DFT results

With ωB97X-D3(BJ), we obtain for gaseous CdBr2 (name: cadmium dibromide) a Cd Hirshfeld charge of 0.56 e and a Hirshfeld (stockholder) charge of each Br atom of -0.28 e.

With ωB97X-D3(BJ), we obtain for gaseous CdMe2 (name: dimethylcadmium) a Cd Hirshfeld charge of 0.51 e and a charge per CH3 ligand (Hirshfeld) of -0.25 e.

Calculations on gaseous CdBr2⁻ (doublet, anion of: cadmium dibromide) with ωB97X-D3(BJ) yield a Cd Hirshfeld charge of 0.08 e, a Hirshfeld (stockholder) charge of each Br atom of -0.54 e, a Hirshfeld spin population on the Cd atom of 0.75 and a Hirshfeld spin on each Br of 0.12.

Calculations on gaseous CdI2 (name: cadmium diiodide) with ωB97X-D3(BJ) yield a Cd Hirshfeld charge of 0.48 e and a Hirshfeld (stockholder) charge of each I atom of -0.24 e.